Calculated properties

CaPdCuAl (R3m) by r²SCAN => N_3d(E<sub>F</sub>) of Ca in states/(eV·Ca atom) 0.30, N_4d(E<sub>F</sub>) of Pd in states/(eV·Pd atom) 0.19, N_3d(E<sub>F</sub>) of Cu in states/(eV·Cu atom) 0.10, N_3p(E<sub>F</sub>) of Al in states/(eV·Al atom) 0.88
orthorhombic PtCaSi<sub>2</sub> (Cmcm) by r²SCAN => N_3d(E<sub>F</sub>) of Ca in states/(eV·Ca atom) 0.30, N_5d(E<sub>F</sub>) of Pt in states/(eV·Pt atom) 0.26, N_3p(E<sub>F</sub>) of Si in states/(eV·Si atom) 0.33
rhombohedral In<sub>4</sub>AgSbSe<sub>8</sub> (R3m) by r2SCAN+rVV10 => N_4d(E<sub>F</sub>) of Ag in states/(eV·Ag atom) 0.022, N_5s(E<sub>F</sub>) of In in states/(eV·In atom) 0.007, N_5p(E<sub>F</sub>) of In in states/(eV·In atom) 0.006, N_5s(E<sub>F</sub>) of Sb in states/(eV·Sb atom) 0.19, N_5p(E<sub>F</sub>) of Sb in states/(eV·Sb atom) 0.026, N_4p(E<sub>F</sub>) of Se in states/(eV·Se atom) 0.10
tetragonal Zn<sub>2</sub>Ir<sub>4</sub>ZrGe (P4/mmm) by r²SCAN => N_4d(E<sub>F</sub>) of Zr in states/(eV·Zr atom) 0.16, N_5d(E<sub>F</sub>) of Ir in states/(eV·Ir atom) 0.24, N_3d(E<sub>F</sub>) of Zn in states/(eV·Zn atom) 0.009, N_4s(E<sub>F</sub>) of Ge in states/(eV·Ge atom) 0.088, N_4p(E<sub>F</sub>) of Ge in states/(eV·Ge atom) 0.076